Computed values

compound; symmetry; case; method; remark; result
Nb₃WMo₂; Imma; -; r2SCAN+SOC; -; calculated band gap 0.00 eV
MnPt₃Sb₈; R3̄; (0001) surface plane, 7.4-Å-thick slab; PBEsol; not the ground state; "mean distance to the nearest neighbour 2.628 Å; distance between the film's outermost nuclei 5.885 Å; shortest distance between two atoms 2.581 Å"